DFT results

With DD-r2SCAN, we obtain for the magnesium-fluorine pair (Mg_Zn–F_i) in IGZO (P2/m, no. 10) (with its cations ordered, net spin 2 μB at charge +1 and 1 μB at charge 0, in a metastable form at charge 0) (remark: the same atoms are lower as another defect; the spin is unsure; such values missed their lab check) a vertical emission energy if radiative (electron capture at charge +1) of 1.63 eV and a vertical photoionization energy (hole release from charge +1) of 2.45 eV.
With rev-vdW-DF2, we obtain for CH2CCH* on Al/Cu-terminated θ-CuAl2(101) (remark: this method missed its lab check) a formation energy (against CH4(g) and H2(g)) of 3.56 eV.
With PBEsol with spin-orbit coupling, we obtain for α-In2Se3-type In2SSe2 QL, atomic order S-In-Se-In-Se (bottom first) (relaxed from a polar start, fourfold metal below and sixfold above) (remark: not checked against measurements; another form is lower than the polar one) a valence band maximum relative to the vacuum above (at Γ) of -6.156 eV and a conduction band minimum relative to the vacuum above (at Γ) of -5.718 eV.
With harmonic transition-state theory on RPBE//rev-vdW-DF2, we obtain for the decomposition SiI2N(CH3)2* → N(CH3)2* + SiI2* on MoSi2(110) (tetragonal, Mo/Si-terminated) (remark: the barrier may be far too high, as the path may not begin at the reactant's lowest pose) a log10 of the backward rate constant in s⁻¹ (300 °C, per site at unit coverages) of 4.9.